First-principles data

crystal; system; theory; remark; result
amorphous In-Ga-Zn oxide (In:Ga:Zn = 2:1:1); "O atom (bonded to 2 Ga and 1 Zn; 2.34 Å from the defect) at an O vacancy (charge +2; the missing O was bonded to 2 In and 2 Zn; nearest metals Zn at 1.8 Å, Zn at 2.1 Å, In at 2.3 Å, In at 2.7 Å and Ga at 3.3 Å)"; HSE06 on r²SCAN geometries; "such values missed their lab check; a learned potential made the glass; includes a lasting rearrangement of the glass"; NQCC C_Q for ¹⁷O 5.69 MHz
amorphous In-Ga-Zn-O (In:Ga:Zn = 5:1:3); "O atom (bonded to 2 In and 1 Ga; 2.47 Å from the defect) at an O vacancy (charge +2; the missing O was bonded to 4 In; nearest metals In at 2.1 Å, In at 2.4 Å, In at 2.5 Å, In at 2.6 Å and Zn at 3.7 Å)"; LAK on r²SCAN geometries; "such values missed their lab check; a learned potential made the glass"; NQCC C_Q for ¹⁷O 6.15 MHz
low-density amorphous InGaZnO4 (4.75 g/cm³); "O atom (bonded to 1 In and 2 Zn; 3.52 Å from the defect) at an O vacancy (charge +2; the missing O was bonded to 1 In, 1 Ga and 1 Zn; nearest metals In at 2.4 Å, Zn at 2.5 Å, Ga at 3.0 Å, Ga at 3.4 Å and Zn at 3.8 Å)"; LAK on r²SCAN geometries; "such values missed their lab check; a learned potential made the glass; includes a lasting rearrangement of the glass"; NQCC C_Q for ¹⁷O 4.92 MHz
amorphous In-Ga oxide (In:Ga = 3:1); "O atom (bonded to 2 In and 1 Ga; 2.58 Å from the defect) at an O vacancy holding one H (charge +1; as H on metal; the missing O was bonded to 4 In; nearest metals In at 2.0 Å, In at 2.4 Å, In at 2.5 Å, In at 2.6 Å and In at 3.2 Å)"; HSE06 on r²SCAN geometries; "such values missed their lab check; a learned potential made the glass"; NQCC C_Q for ¹⁷O 5.92 MHz
amorphous In-Ga-Zn oxide (In:Ga:Zn = 1:4:1); "O atom (bonded to 1 Ga and 2 Zn; 2.63 Å from the defect) at an O vacancy holding one H (charge -1; as H on metal; the missing O was bonded to 1 In and 2 Ga; nearest metals Ga at 1.5 Å, In at 1.6 Å, Ga at 2.3 Å, Ga at 3.3 Å and Zn at 3.6 Å)"; DFT-r2SCAN; "such values missed their lab check; a learned potential made the glass; metals trap two of the electrons, and in HSE06 such forms are almost never as stable as charge +1"; "NQCC C_Q for ¹⁷O 5.86 MHz; quadrupolar asymmetry parameter ηQ 0.41"
amorphous In-Ga-Zn-O (In:Ga:Zn = 2:2:1); "O atom (bonded to 2 In and 1 Ga; 3.92 Å from the defect) at interstitial H (charge -1; as H on metal; nearest metals In at 1.9 Å, In at 1.9 Å, Zn at 3.0 Å, Ga at 3.3 Å and In at 3.4 Å)"; DFT-r2SCAN; "such values missed their lab check; a learned potential made the glass; usually not the lowest form at this charge"; "NQCC C_Q for ¹⁷O -3.61 MHz; quadrupolar asymmetry parameter ηQ 0.60"
amorphous In-Ga-Zn oxide (In:Ga:Zn = 10:1:1); "O atom (bonded to 4 In; 3.00 Å from the defect) at interstitial H (charge -1; as a hydroxyl; nearest metals In at 2.4 Å, In at 2.5 Å, In at 2.6 Å, In at 2.9 Å and In at 3.1 Å)"; HSE06 on r²SCAN geometries; "such values missed their lab check; a learned potential made the glass; it may ionize in a larger cell; metals trap two of the electrons, and in HSE06 such forms are almost never as stable as charge +1"; NQCC C_Q for ¹⁷O 2.76 MHz
In-Zn-O in the amorphous phase (In:Zn at. ratio 1:5); "O atom (bonded to 1 In and 3 Zn; 3.76 Å from the defect) at an O vacancy (charge 0; the missing O was bonded to 3 In; nearest metals In at 1.8 Å, In at 1.9 Å, In at 2.3 Å, Zn at 3.1 Å and Zn at 3.2 Å)"; DFT-r2SCAN; "such values missed their lab check; a learned potential made the glass"; "NQCC C_Q for ¹⁷O -2.35 MHz; quadrupolar asymmetry parameter ηQ 0.29"
In-Zn-O in the amorphous phase (In:Zn at. ratio 1:3); O atom (bonded to 1 In and 3 Zn at 1.99 to 2.17 Å), defect-free, quenched sample 3; LAK on r²SCAN geometries; "such values missed their lab check; a learned potential made the glass"; NQCC C_Q for ¹⁷O -2.46 MHz
amorphous In2O3; O atom (bonded to 4 In at 2.12 to 2.32 Å), defect-free, quenched sample 2; DFT-r2SCAN; "such values missed their lab check; a learned potential made the glass"; "NQCC C_Q for ¹⁷O -1.50 MHz; quadrupolar asymmetry parameter ηQ 0.53"
In-Ga-O in the amorphous phase (In:Ga at. ratio 1:1); "O atom (bonded to 2 In and 1 Ga; 2.85 Å from the defect) at an O vacancy (charge 0; the missing O was bonded to 2 In and 1 Ga; nearest metals Ga at 1.7 Å, In at 1.9 Å, In at 2.0 Å, Ga at 3.7 Å and In at 3.7 Å)"; DFT-r2SCAN; "such values missed their lab check; a learned potential made the glass; the structure isn't a minimum in HSE06"; "NQCC C_Q for ¹⁷O 5.38 MHz; quadrupolar asymmetry parameter ηQ 0.30"
amorphous In-Zn oxide (In:Zn = 2:1); "O atom (bonded to 3 In; 2.88 Å from the defect) at interstitial H (charge -1; as a hydroxyl; nearest metals In at 2.5 Å, In at 2.8 Å, In at 2.8 Å, In at 3.1 Å and In at 3.4 Å)"; LAK on r²SCAN geometries; "such values missed their lab check; a learned potential made the glass; metals trap two of the electrons, and in HSE06 such forms are almost never as stable as charge +1; includes a lasting rearrangement of the glass"; NQCC C_Q for ¹⁷O 4.78 MHz